Computed values

r²SCAN+rVV10 predicts that a surface In atom (bonded to 3 P, and to N of the adsorbate; 0.1 Å below the adsorbate-free surface's top heavy atom) beside the adsorbed product of the step Ti(NMe2)4 → Ti(NMe2)3* + NMe2* on pristine InP(110) (θ = 0.68 nm⁻²) (remark: the product may have lower forms) has a shortest In–P bond length of 2.54 Å, a longest In–P bond of 2.67 Å and a d(In–N_ads) of 2.09 Å.